Compound, Case, Method, Remark, d(Ta–N) at the TS (bond cleaved) [Å], "ν_i(TS), lower bound [cm^-1]"
bare Cu(111) surface, "reaction Ta(NMe2)5 → Ta(NMe2)4* + NMe2* (dissociative adsorption), 0.88 nm² cell", r2SCAN+rVV10, crowded by its periodic images, 2.97, 158
clean (100) surface of TiN, "reaction Ta(NtBu)(NEt2)3 → Ta(NtBu)(NEt2)2* + NEt2* (dissociative adsorption), 1.16 nm² cell", r2SCAN+rVV10, crowded by its periodic images, 3.64, 109